Computed values

Task: estimate the rev-vdW-DF2 result for dissociation of adsorbed CH₃Cl into CH₃* and Cl* on Al-terminated NiAl(100).
Answer: stretched C-Cl bond length in the TS geometry (bond breaking) 2.32 Å, modulus of the imaginary harmonic frequency of the transition structure on a rigid slab 280 1/cm, net adsorbate charge at the transition state from Bader analysis -0.59 e and zero-point energy contribution to the forward activation barrier -0.10 eV